Q: What does DFT (LDA) give for layered hexagonal (held flat) Al0.75Sc0.25N with Si on 6.25% of the cation sites and compensating vacancies on 2.08% of the cation sites (clamped to the wurtzite phase's (0001) plane at 0% biaxial strain, one quasi-random Al32Sc12Si3N48 cell) (remark: not checked against measurements)?
A: The relative energy (wurtzite film = 0) is 241.3 meV per formula unit.